Calculated properties

- MgO (Fm-3m), Ni on Mg's site, charge +1, spin 1/2, about D4h symmetry, nucleus: Mg with 6 O at 2.07 to 2.31 Å, 4.25 Å from the atom with the most spin, mean of 4 alike: DD-PBE0 on HSE06 geometries ²⁵Mg quadrupolar coupling constant CQ 6.88 MHz, integrated spin magnetization in the atom's Voronoi volume 0.000 electrons